According to transition-state theory on PBEsol with r2SCAN+rVV10's prefactor, a single P adatom on Au(111) (remark: the same calculation in r2SCAN+rVV10 missed its lab check on barriers) has a rate per path of hopping in the easiest direction (25 °C) of 2.2e+06 s⁻¹, a rate per path of hopping in the easiest direction (100 °C) of 4.3e+07 s⁻¹, a rate per path of hopping in the easiest direction (250 °C) of 1.3e+09 s⁻¹ and a rate per path of hopping in the easiest direction (400 °C) of 8.5e+09 s⁻¹.
According to r2SCAN+rVV10, a Si dangling bond back-bonded to three O atoms near the interface of SiO2 on Si0.5Ge0.5(001) strained to Si (3.6 Å into the amorphous SiO2 from interface 2, total charge 0, reaction: Si-Cl + H2O → Si-OH + HCl) (remark: one path at one site in one model; not checked against measurements) has an energy of the transition state relative to the neutral passivated site alone and H2O in the gas of 0.79 eV and an energy of the final state relative to the neutral passivated site alone and H2O in the gas of -0.52 eV.
According to LAK on r2SCAN geometries, a Zn atom (bonded to 4 O; 3.27 Å from the defect) at interstitial H (charge -1; as H on metal; nearest metals Ga at 1.6 Å, Ga at 2.4 Å, Zn at 3.0 Å, Zn at 3.2 Å and Zn at 3.3 Å) in amorphous gallium-zinc oxide (1:2 Ga:Zn) (remark: such values missed their lab check; a learned potential made the glass; usually not the lowest form at this charge; includes a lasting rearrangement of the glass; the sign means little, as η is near 1) has a quadrupole coupling C_Q of ⁶⁷Zn of -18.2 MHz.
At the HSE06 ΔSCF on r2SCAN+rVV10 geometries level, an N atom (bonded to 2 C and Mg; accepting an H bond from O; one of 4 alike) of intact adsorbed bis(N,N'-diisopropylacetamidinato)magnesium on α-cristobalite SiO2(101) surface with 4.9 single silanol groups per nm² (coverage 0.61 per nm²) (remark: its lab check passed, but had no case like this; at best metastable, as a reacted form is lower) shows a core-level N 1s binding energy (from the vacuum level of the adsorbate-free surface, calibrated to one measured line) of 403.09 eV.
At the r2SCAN meta-GGA level, polar orthorhombic ZrO2 with Ce substituting for 12.5% of the cations ((001) film at -2% biaxial strain, one quasi-random Zr28Ce4O64 cell, uniform polarization reversal with oxygen crossing the cation planes, through Pbcm) (remark: not checked against measurements) shows a switching barrier of 129.3 meV per formula unit, an energy of the reversed state relative to the start, with the dopants left in place of -0.1 meV per formula unit and a spontaneous polarization (half the charge switched along c) of 70.8 μC/cm².
According to binary-encounter-Bethe (BEB) theory on G0W0 levels//ωB97X-D3(BJ), gaseous Sn(allyl)Me3 (name: (allyl)trimethyltin) (remark: not checked against measurements) has an electron-impact ionization rate coefficient (Maxwellian electrons, kT = 2 eV) of 7e-16 m³/s, an electron-impact ionization rate coefficient (Maxwellian electrons, kT = 3 eV) of 5.3e-15 m³/s, an electron-impact ionization rate coefficient (Maxwellian electrons, kT = 5 eV) of 3.3e-14 m³/s and an electron-impact ionization rate coefficient (Maxwellian electrons, kT = 10 eV) of 1.7e-13 m³/s.
At the r2SCAN on HSE06 geometries level, a zirconium-for-aluminum substitution adjacent to a calcium-for-aluminum substitution in AlN (charge -1, spin 1/2, about Cs symmetry, nucleus: Zr with 5 N at 2.07 to 2.73 Å, part of the defect and with the most spin) (remark: hardly checked against measurements for such a metal; the orbital term is left out, and may be large; the isotropic part lacks core polarization; in a test radical the isotropic part was over 25% off the all-electron value) shows an axial ⁹¹Zr hyperfine coupling b (A∥ = a + 2b) of -9.86 MHz.
At the r2SCAN meta-GGA level, Mg solute at the Ir Σ5(310)[001] STGB (fcc) (substituting for Ir, 1.07 solute atoms per nm²) shows a shortest Mg-Ir distance of 2.75 Å, a Bader charge of the Mg solute of 1.66 e and an expansion normal to the boundary, relative to the clean one of 0.01 Å.
According to r2SCAN meta-GGA, C on Al's site next to Ge on Al's site in alpha-Al2O3 (R-3c) (in its lowest form at each charge) (remark: not checked against measurements) has a relaxation volume (charge 0) of 1.5 Å³, a slope of the formation energy with tensile biaxial strain in the (001) plane (charge 0) of 21 meV/% and a slope of the formation energy with tensile strain under uniaxial stress along [100] (charge 0) of 7 meV/%.
At the r2SCAN+rVV10 level, a C atom (in C4H13N2Si; bonded to 3 H and N; one of 4 alike) of the adsorbed product of the step O-H* + SiH(NMe2)3 → O-SiH(NMe2)2* + HNMe2 on hydroxyl-covered monoclinic ZrO2(-111) with a bridging OH density of 4.5 × 10¹⁴ cm⁻² (coverage 0.75 per nm²) (remark: the product may have lower forms) shows a shortest bond length C-H of 1.09 Å, a longest bond length C-H of 1.10 Å, a bond length C-N of 1.45 Å and a height above the adsorbate-free surface's top heavy atom of 2.3 Å.
According to r2SCAN meta-GGA, an O atom (bonded to 3 Ga; 3.46 Å from the defect) at interstitial H (charge +1; as a hydroxyl; nearest metals Ga at 2.3 Å, Ga at 2.4 Å, Ga at 2.4 Å, Ga at 2.5 Å and Ga at 2.9 Å) in amorphous-phase Ga2O3 (remark: not checked against measurements; a learned potential made the glass; without the cell's charged background, about 0.2 eV higher per unit of positive charge; with the core hole its sign may differ) has an initial-state O 1s binding-energy shift (relative to its element's mean in the defect-free film) of 0.04 eV and an initial-state O 1s binding-energy shift (relative to the same atom without the defect) of 0.09 eV.
According to ωB97M-V/SMD//B3LYP-D4 with 12 explicit outer waters, [Cu(HO2)(H2O2)(O2)(H2O)] dissolved in water (square planar, triplet, ligand bound by 2 O and 1 OH, protonated at O ×2 and coordinated O; ligand, in any protonation state: peroxide) (remark: a ligand is largely a radical, so the oxidation state is only formal; a species may have a lower form; a species often fell apart among outer waters) has a total intrinsic atomic orbital charge on the outer waters of 0.08 e.
At the r2SCAN-D4//ωB97X-D3(BJ) level, the gas-phase protolysis InCp + HCl → InCl + CpH shows a reaction enthalpy at 298 K of -25.0 kJ/mol.
At the B3LYP-D4/C-PCM with 12 explicit outer waters level, [Ti(H3SiO4)(H2O)5]2+ in water (octahedral, doublet, ligand bound by 1 O, protonated at O ×3; ligand, in any protonation state: silicate) shows a mean bond length from Ti to the ligand's O of 1.854 Å, a mean bond length from Ti to water of 2.130 Å, a number of hydrogen bonds donated to the outer waters of 12 and a number of hydrogen bonds accepted from the outer waters of 3.
At the HSE06 on r2SCAN geometries level, an O atom (bonded to 3 Ga and 1 Zn; 3.70 Å from the defect) at an O vacancy (charge 0; the missing O was bonded to 2 Ga and 1 Zn; nearest metals Zn at 1.5 Å, Ga at 1.6 Å, Ga at 1.8 Å, Ga at 3.1 Å and Ga at 3.3 Å) in amorphous gallium-zinc oxide (2:1 Ga:Zn) (remark: such values missed their lab check; a learned potential made the glass) shows a quadrupole coupling C_Q of ¹⁷O of 2.32 MHz.
At the RPBE//rev-vdW-DF2 level, the reaction Ni(tmeda)Cl2* → Ni(tmeda)Cl* + Cl* on Al/Ni-terminated NiAl(110) precovered with 7.3 CH3 per nm² (1.64 nm² cell, tmeda: tetramethylethylenediamine) (remark: only an estimate, as no saddle converged; may be bound too weakly, as this method favours another spin; the reactant is unbound in this method, so this means little) shows an activation barrier from the adsorbed reactant of 0.21 eV.
According to ωB97M-V//ωB97X-D3(BJ), the reaction of TiCl4 with PH3 to form Ti(PH2)Cl3 and HCl in the gas phase has a Eckart tunneling factor at the highest transition state (100 °C) of 1.7, a Eckart tunneling factor at the highest transition state (200 °C) of 1.4, a Eckart tunneling factor at the highest transition state (300 °C) of 1.2 and a Eckart tunneling factor at the highest transition state (400 °C) of 1.2.
At the RPBE level, BaF2 (Fm-3m) (fluorite-type structure, in tension along [111], other stresses relaxed) shows a true tensile stress (at 1% tensile strain) of 0.50 GPa, a true tensile stress (at 2.5% tensile strain) of 1.18 GPa, a true tensile stress (at 5% tensile strain) of 2.12 GPa, a true tensile stress (at 7.5% tensile strain) of 2.77 GPa, a true tensile stress (at 10% tensile strain) of 3.13 GPa and a true tensile stress (at 11.2% tensile strain) of 3.22 GPa.
According to ωB97M-V//ωB97X-D3(BJ), gas-phase protolytic ligand exchange between HfCl4 and HN(CH3)2 forming Hf(N(CH3)2)Cl3 and HCl (remark: this method missed its lab check on transition metals' reaction enthalpies) has a reaction enthalpy at 298 K of 62.4 kJ/mol, a Gibbs energy of reaction at 100 °C and 1 bar of 64.6 kJ/mol, a Gibbs energy of reaction at 200 °C and 1 bar of 65.5 kJ/mol, a Gibbs energy of reaction at 300 °C and 1 bar of 66.2 kJ/mol and a Gibbs energy of reaction at 400 °C and 1 bar of 66.9 kJ/mol.
According to HSE06-D3(BJ)//r2SCAN+rVV10, the reaction HfI* + F* + HI(g) → HfI2* + HF(g) at a top Hf atom (originally bonded to 6 F) on amorphous form of HfOF2 (1.39 nm² cell) (remark: not checked against measurements; a state may be metastable; one site of one small amorphous model) has a reaction energy of the ligand's uptake of 0.18 eV.
At the r2SCAN meta-GGA level, indium diffusing by the vacancy mechanism in NbAl3 (No. 139) (on Al's site, paired with a vacancy of Al) (remark: not checked against measurements; activation energies built on it missed their lab check) shows a migration barrier (within the (001) plane) of 1.04 eV, a upper bound on the migration barrier (in all three dimensions) of 1.55 eV and a top of the highest hop in which the guest moves (above the lowest guest-vacancy pair) of 0.93 eV.
At the RPBE at r2SCAN's lattice level, a silicon-for-hafnium substitution adjacent to a nitrogen-for-oxygen substitution in HfZrO4 (No. 7) (polar orthorhombic phase, Hf and Zr in alternate (001) planes, charge +2, at a 4-fold site of O, C1 symmetry) shows a bond length N-O (at the defect) of 1.379 Å and a mean distance from Si to 3 O neighbours (for the defect's Si) of 1.664 Å.
At the RPBE+D4 level, Ti diffusion along the coincidence interface of Cu(111) with two sheets of graphene (matched at 12:13 surface cells, rotated by 16.1°, graphene strained by -1.5% and -1.5%) (remark: the same calculation in r2SCAN missed its lab check; an idealized interface; its electronic state is unsure; its dispersion energy is unsure) shows a migration barrier of the Ti interstitial or interstitialcy (along [-101]) of 0.30 eV and a migration barrier of the Ti interstitial or interstitialcy (along [1-21]) of 0.30 eV.
According to r2SCAN on HSE06 geometries, Au on In's site in bixbyite In2O3 (Ia-3) (charge +1, spin 1/2, on the In site with 6 O at a mean 2.18 Å, about Ci symmetry, nucleus: In with 6 O at 2.12 to 2.27 Å, 3.38 Å from the atom with the most spin, mean of 2 alike) (remark: this charge is never the stable one; the isotropic part lacks core polarization) has an isotropic ¹¹⁵In hyperfine coupling a of -47.2 MHz and an axial ¹¹⁵In hyperfine coupling b (A∥ = a + 2b) of 1.21 MHz.